Calculated properties

Q: What does GGA-PBEsol give for MoPtPdCu (F-43m, #216)?
A: The density is 13.37 g/cm³, the mean distance to the nearest neighbour is 2.650 Å, the lattice constant a is 6.119 Å and the mean distance from the Mo site to its 8 nearest neighbours is 2.650 Å.

Q: What does GGA-PBEsol give for InGa4P5 (Cm)?
A: The hole mass (harmonic mean over directions) is 0.213 m_e.

Task: estimate the r2SCAN0 result for Mg2Ge2P3As (Pm, #6) (-3% uniaxial strain parallel to [001]).
Answer: energy relative to the unstrained cell 5.626 meV/atom and uniaxial stress, positive in tension -2.704 GPa

Q: What does PBEsol+U give for Gd2B3C2 (Cmmm, #65) (+1.5% uniaxial strain parallel to [001])?
A: The magnetic moment is 2.06 μB per atom.